Q: What does PBEsol+SOC give for monoclinic Co8BC3 [C2/m, No. 12]?
A: The magnetization M is 0.18 μ_B/atom.

Task: estimate the r2SCAN meta-GGA result for tetragonal Mg4La5Al [P4/mmm, No. 123].
Answer: ΔHf -0.18 eV atom⁻¹

Task: estimate the GGA-PBEsol result for the (010) facet of monoclinic Ca5ZnO6 [C2/m, No. 12] (5.0 Å film).
Answer: ionization energy 3.00 eV

Task: estimate the r2SCAN meta-GGA result for monoclinic Fe4NiGa2 [C2/m, No. 12].
Answer: magnetization M 1.44 μ_B/atom

Task: estimate the rev-vdW-DF2 result for monoclinic YbOCl [C2/m, No. 12] (remark: 4f levels left out).
Answer: computed energy gap 4.49 eV

Task: estimate the WC result for the (11-20) surface of Hf3N [R-3c] (11.0 Å film).
Answer: density of states N(E) averaged over approximately EF ± 0.2 eV 0.792 states/eV per atom

Task: estimate the HSE06 hybrid DFT result for substitutional tantalum on the hafnium site (TaHf) in trigonal Hf3Ti3GeSi2 [P31m, No. 157] (1 in 9).
Answer: density of states N(E) averaged over approximately EF ± 0.4 eV 0.366 states/eV per atom

Task: estimate the GGA-PBEsol result for the (100) facet of monoclinic ordered InP0.5Sb0.5 [C2, No. 5] (10.9 Å film).
Answer: ionization energy 4.78 eV

Q: What does GGA-PBEsol give for a (001) slab of AlSn4 (about 13 Å thick, with In for the outermost Sn)?
A: The density of states N(E) averaged over approximately EF ± 0.2 eV is 0.499 states/eV per atom.

Q: What does PET-OMat-S (machine-learned potential) give for monoclinic Tl2ZnSnS4 [C2, No. 5]?
A: The V/N is 28.1 Å^3/atom.

Task: estimate the HSE06 hybrid DFT result for substitutional arsenic on the tellurium site (AsTe) (site 2 of 2) in hexagonal WMo2Se2Te4 [P-6m2, No. 187] (1 in 16) (remark: doubtful: a hybrid seldom loses a moment, so this one has probably kept a false state from its start).
Answer: computed max. energy gap near EF 0.717 eV, computed occupied-unoccupied gap 0.000 eV, net spin magnetization integrated over the cell 0.000 Bohr magnetons and largest on-site spin moment 0.000 Bohr magnetons

Task: estimate the r2SCAN+D3(BJ) result for the (110) surface of Ag8In2Sn [C2/m] (8.1 Å film).
Answer: workfunction 4.13 eV